## alpha-GaN, complex formed by a N vacancy and P replacing N, charge 0, spin 1/2, about Cs symmetry, nucleus: Ga with 3 N at 1.96 to 1.97 Å and 1 Ga at 2.65 Å, 3.2 Å from the atom with the most spin
PBEsol on HSE06 geometries results
remark: the isotropic part lacks core polarization
isotropic ⁶⁹Ga hyperfine coupling a: 470 MHz
axial ⁶⁹Ga hyperfine coupling b (A∥ = a + 2b): 23.7 MHz

## InGaZnO$_{4}$ [No. 10], complex formed by a Zn vacancy and an O vacancy, Ga and Zn ordered in rows, charge +1, spin 1/2, on the O site with 2 Ga and 2 Zn at a mean 1.99 Å, about C1 symmetry, nucleus: Ga with 4 O at 1.84 to 1.96 Å, 3.84 Å from the atom with the most spin
PBEsol on HSE06 geometries results
remark: the isotropic part lacks core polarization
isotropic ⁶⁹Ga hyperfine coupling a: -19.9 MHz
axial ⁶⁹Ga hyperfine coupling b (A∥ = a + 2b): 0.09 MHz

## β-Ga2O3 [C2/m], interstitial O next to interstitial O, charge +1, spin 1/2, about C1 symmetry, nucleus: Ga with 4 O at 1.79 to 2.03 Å, 2.41 Å from the atom with the most spin
PBEsol on HSE06 geometries results
remark: this charge is never the stable one; the isotropic part lacks core polarization
isotropic ⁶⁹Ga hyperfine coupling a: -9.07 MHz
axial ⁶⁹Ga hyperfine coupling b (A∥ = a + 2b): 1.22 MHz